crystal	symmetry	case	functional	remark	result
tetragonal Y$_{4}$Ag (101)	#139	3.5 Å thick film	SevenNet-l3i5 (machine-learned potential)	-	surface energy 0.74 J/m2
tetragonal CaAuCuGe$_{2}$ (100)	#119	6.3 Å thick film	DFT-PBEsol	-	calculated band gap 0.00 eV
hexagonal Y$_{3}$NiZn$_{2}$Al$_{3}$	#189	neutral V$_{\mathrm{Y}}$ defect, 27-atom host supercell, chemical potentials taken from the elemental phases	r²SCAN+rVV10	-	formation energy 3.69 eV
tetragonal double perovskite barium yttrium tantalate	-	-	MACE-MPA-0 (machine-learned potential)	-	formation energy -3.32 eV/atom
monoclinic Sr$_{2}$Sb$_{2}$O$_{2}$S$_{3}$	#12	-	DFT-r2SCAN	-	lattice constant a 13.00 Å; lattice constant b 3.905 Å; lattice constant c 9.478 Å
rhombohedral Y$_{8}$SiBi$_{3}$Te$_{4}$	#166	neutral V$_{\mathrm{Te}}$ defect (site 2 of 2), 32-atom supercell	DFT-HSE06	-	density of states within about 0.4 eV of the Fermi level 0.337 states/eV per atom
orthorhombic Zr$_{6}$C$_{2}$O (010)	#58	5.6 Å thick film	SevenNet-l3i5 (machine-learned potential)	-	surface energy 1.33 J/m2
rhombohedral YZrPSe (11$\bar{2}$0)	#160	5.7 Å thick film	DFT-r2SCAN	-	surface energy 1.32 J/m2
RhPS	P213	-	DFT-PBEsol	-	median energy of the optical transitions 3.462 eV
2H-niobium diselenide	-	Pd$_{\mathrm{Nb}}$ defect, 1 of 8 replaced	DFT-r2SCAN	doubtful: the cells may differ in a second way, such as a distortion that only some of them made, so their differences needn't come from the stated change	density of states within about 0.4 eV of the Fermi level 0.460 states/eV per atom
orthorhombic CoNi$_{2}$Te$_{2}$ (010)	#72	20.7 Å thick film	DFT-HSE06	doubtful: it includes the strain energy of another functional's geometry	surface energy 0.37 J/m2
monoclinic Ti$_{3}$Bi	#5	neutral V$_{\mathrm{Bi}}$ defect, supercell size: 32 atoms, chemical potential limit: Ti-rich	PET-OMAD-S (machine-learned potential)	-	formation energy 1.92 eV
Sr$_{3}$PdSn$_{3}$Bi$_{2}$	-	film, in (10$\bar{1}$0) orientation,, roughly 14 angstroms thick, using the ordered phase's crystallographic axes, outermost strontium atoms replaced by europium	DFT-PBEsol	-	work function 3.24 eV
trigonal Sc$_{2}$Ni$_{6}$Si (0001)	#164	15.9 Å thick film	DFT-r2SCAN	-	work function 4.59 eV
tetragonal MnPd$_{14}$Ga	#123	neutral Mn$_{\mathrm{Pd}}$ defect (site 3 of 5), 32-atom supercell	HSE12s	-	density of states within about 0.4 eV of the Fermi level 0.454 states/eV per atom; spin polarisation near the Fermi level -43.71 %; net spin moment of the cell 19.99 μB; largest spin moment on one atom 4.578 μB
orthorhombic Ti$_{2}$Co$_{3}$Al (100)	#65	4.1 Å thick film	DFT-PBEsol	-	density of states within about 0.2 eV of the Fermi level 1.153 states/eV per atom; largest spin moment on one atom 0.000 μB